Compound  Case  Theory  Remark  Co-adsorption energy of both molecules before reaction (negative if bound) [eV]  Reaction energy (from the separated reactants to the separated products) [eV]  Reaction energy (from the separated reactants to the separated products, at the best site found) [eV]  Reaction energy (from the separated reactants to the adsorbed products, before desorption) [eV]
a-SiO2, surface OH number density = 4.1 per nm²  etch step (*O)2Si(OH)2 + HF(g) + HF(g) → (*O)SiF(OH)2 + *OH + HF(g) (HF breaking the Si-O back bond, with a second HF as the proton's relay), Si site with initial Si–O bond lengths of 1.60, 1.63, 1.64 and 1.64 Å, cell area 1.45 nm²  rev-vdW-DF2//r²SCAN+rVV10  not checked against measurements; one patch of a glass that a learned potential made; one site of one small amorphous model; the surface is metastable, as it has a lower form  -1.27  -0.44  -0.81  -0.66